Calculated properties

| Formula | Symmetry | System | Theory | Surface energy [J/m²] |
|---|---|---|---|---|
| Mg3ZnTe4 | P-43m | (210) surface, ending in half a plane of MgZn over Te | r²SCAN+rVV10 | 0.65 |
| Zn2IrCa | Cmcm | (010) slab, terminated by Ca over 2 Zn | DFT-r2SCAN | 0.79 |
| Al8Si | I4/mmm | (110) slab, terminated by 3 Al over Al2Si | DFT-r2SCAN | 1.11 |
| Bi6Cr2O15 | Ccc2 | (110) surface, ending in O over Cr, O, O, O, Bi, O and Bi | DFT-r2SCAN | 0.31 |
| Rb4Fe2O5 | C2/c | (10-1) surface, ending in Rb over half a plane of O and Rb2Fe2O3 | r²SCAN+U | 0.32 |
| MgZr3PdPt2Al2 | Amm2 | (010) surface, ending in half a plane of MgZrPd over Al | DFT-r2SCAN | 1.90 |
| Fe2B | Fddd | (010) slab, terminated by Fe over Fe2B2 | DFT-r2SCAN | 2.60 |
| ordered W0.25Mo0.75 | Immm | (011) slab, terminated by half a plane of Mo over Mo and W | DFT-r2SCAN | 3.52 |
| RuYSi | Pnma | (001) slab, terminated by Y over Si | DFT-r2SCAN | 1.67 |
| SnSO4 | Pnma | (001) slab, terminated by O over O and S | r²SCAN+rVV10 | 0.40 |
| CuNi2Ti | Pmmn | (001) slab, terminated by Ti over Cu | DFT-r2SCAN | 2.20 |
| CdSb2 | Pna21 | (110) surface, ending in Cd over CdSb2 | r²SCAN+rVV10 | 0.47 |